Simulation summary

Compound  Symmetry  Case  Functional  Remark  Result
rhombohedral aluminum carbide  -  phosphorus on the carbon site, at (0, 0, 0), Wyckoff 3a  r2SCAN with HSE06 band edges  -  unpaired electrons (charge +1) 0.00; unpaired electrons (charge 0) 1
cubic calcium fluoride  -  fluorine–calcium divacancy  PBE0  -  binding energy (positive if they attract) (v_Ca(-1) + v_F(+1) → v_Ca–v_F(0)) 1.01 eV; binding energy (positive if they attract) (v_Ca(-2) + v_F(+1) → v_Ca–v_F(-1)) 1.37 eV; binding energy (positive if they attract) (v_Ca(-2) + v_F(0) → v_Ca–v_F(-2)) 0.07 eV
sigma-Nb₂Al(110) surface  -  top layer 2 Al, then Nb  r2SCAN  -  work function 4.30 eV
(NiₓRh₁₋ₓ)₂Si (x = 0.25)  No. 62  statistically disordered mixed crystal  r2SCAN  -  energy of formation -0.69 eV per atom
In₂TeSe₂  No. 109  tellurium self-interstitial  HSE06  -  transition level above valence band (+2/0) 0.47 eV; transition level below conduction band (+2/0) 1.73 eV
monoclinic zirconia  -  complex of fluorine at an interstitial site and nitrogen on the oxygen site  HSE06  N_O–F_i(0) can rearrange into a lower defect; N_O–F_i can rearrange into a lower defect; F_i can rearrange into a lower defect  binding energy (positive if they attract) (N_O(+1) + F_i(-1) → N_O–F_i(0)) 1.32 eV
CaFe₂O(BO₃)₂(101̄4) surface  No. 155  top layer O, then Fe  r2SCAN+U  -  moment within spheres of topmost atoms (Fe) 3.61 μB
Ti₂NbP(130) surface  No. 63  top layer P, then Nb  r2SCAN  -  surface energy 2.11 J/m²
TlPd2Se3  P-3m1  (0001) surface, ending in Tl over 3 Se, from the bulk band edges  HSE06  -  ionization potential 4.76 eV
ordered BeSnAs₁.₅P₀.₅  No. 5  oxygen on the phosphorus site  r2SCAN with HSE06 band edges  further charges may be stable  unpaired electrons (charge +1) 0.00; unpaired electrons (charge -1) 0.00; unpaired electrons (charge -2) 1
2H-tungsten diselenide  -  selenium divacancy  HSE06  -  binding energy (positive if they attract) (v_Se(0) + v_Se(0) → v_Se–v_Se(0)) 0.52 eV; binding energy (positive if they attract) (v_Se(-1) + v_Se(0) → v_Se–v_Se(-1)) 0.60 eV
TeSe₅(111) surface  No. 5  top layer a half layer of Se, then Se and Te and, on the other side, top layer a half layer of Se, then Se, Se, Se and Te  r2SCAN+rVV10  -  mean surface energy 0.26 J/m²; mean tensile surface stress averaged over directions 0.3 N/m
54R-ZnS  R3m  neutral S vacancy, site 3a at 0 0 0.8, S-rich  r2SCAN  -  unrelaxed formation energy 4.60 eV; change of net moment 0.0 μB
Nd₁₀Au₃As₈O₁₀(101) surface  No. 87  top layer Nd, then O, As, O, Nd and Nd  r2SCAN  -  work function 3.25 eV
CaAlO(BO₃)  No. 37  beryllium on the boron site  r2SCAN with HSE06 band edges  -  zero phonon line (electron capture at charge 0) 4.82 eV; relaxation energy (electron capture at charge 0) 1.47 eV; mean phonon energy (electron capture at charge 0) 73 meV; lower bound on the Huang Rhys factor (electron capture at charge 0) 20.2; classical barrier to nonradiative capture (electron capture at charge 0) 1.91 eV; emission peak if radiative (electron capture at charge 0) 3.35 eV
cubic Sc2O3  Ia-3  Zr on Sc's site next to a vacancy of O  HSE06  -  binding energy (positive if they attract) (Zr_Sc(+1) + v_O(+2) → Zr_Sc–v_O(+3)) -0.86 eV; binding energy (positive if they attract) (Zr_Sc(+1) + v_O(+1) → Zr_Sc–v_O(+2)) -0.43 eV; binding energy (positive if they attract) (Zr_Sc(+1) + v_O(0) → Zr_Sc–v_O(+1)) 0.11 eV; binding energy (positive if they attract) (Zr_Sc(0) + v_O(0) → Zr_Sc–v_O(0)) 0.47 eV; binding energy (positive if they attract) (Zr_Sc(-1) + v_O(0) → Zr_Sc–v_O(-1)) 0.38 eV; binding energy (positive if they attract) (Zr_Sc(-1) + v_O(-1) → Zr_Sc–v_O(-2)) 0.25 eV
LaCoC₂(001) surface  No. 9  top layer a half layer of La, then C  r2SCAN  -  work function 1.99 eV
ordered LaNiGe₀.₅Si₀.₅(0001) surface  No. 187  top layer a half layer of La, then NiGe  r2SCAN  -  work function 1.70 eV
GaAl3N4  P-43m  interstitial Al, in the growth that favours it most  r2SCAN with HSE06 band edges  -  formation energy with Fermi level at valence band top (charge +3) -1.12 eV
Mg₆SeS₅  No. 12  selenium on the sulfur site, at (0, 0.33, 0), Wyckoff 4g, synthesis conditions most conducive to this defect  r2SCAN with HSE06 band edges  -  formation energy with Fermi level in mid gap 0.03 eV
AgZnGaSe₃(010) surface  No. 8  top layer AgZnGaSe₃, then AgZnGaSe₃  r2SCAN+rVV10  -  tensile surface stress averaged over directions 0.7 N/m
4H-SiC  P63mc  Ge on Si's site next to interstitial C  HSE06  -  net spin moment (charge +2) 0 μB; net spin moment (charge +1) 1 μB; net spin moment (charge -1) 1 μB; net spin moment (charge -2) 0 μB
VRh  No. 65  neutral rhodium vacancy, under rhodium-rich conditions  r2SCAN  -  unrelaxed formation energy 3.35 eV; change of net moment 0.0 μB
tin monoxide (SnO)  No. 31  gadolinium on the tin site  HSE06  4f levels left out  transition level above valence band (+1/0) 2.04 eV; transition level below conduction band (+1/0) 0.04 eV